Calculated properties

rev-vdW-DF2 gives the band of the Si-O stretch of OH bonded to Si (the 2nd highest in wavenumber of 3 such; one mode per cell) at the reacting site after the step (O)2Hf(NEtMe)2* + H2O → (O)2Hf(NEtMe)(OH)* + HNEtMe (earlier: Hf(NEtMe)4 binds at O-H and loses NEtMe as HNEtMe, then the grafted group loses NEtMe as HNEtMe to another O-H) on amorphous SiO2 with 4.1 OH per nm² (1.5 nm² cell) (remark: not checked against measurements; one small patch, and a learned potential made the glass; the product may have lower forms) an IR intensity per cell with the field normal to the surface of 53 km/mol.